First-principles data

Formula; Symmetry; Method; Result
Tl2CeGeS4; P2/m; r2SCAN+rVV10; "mean Bader charge (Tl) 0.59 e; mean Bader charge (Ce) 1.92 e; mean Bader charge (Ge) 0.93 e; mean Bader charge (S) -1.01 e"
Fr3InS3; C2/m; r2SCAN+rVV10; "mean Bader charge (Fr) 0.80 e; mean Bader charge (In) 1.25 e; mean Bader charge (S) -1.22 e"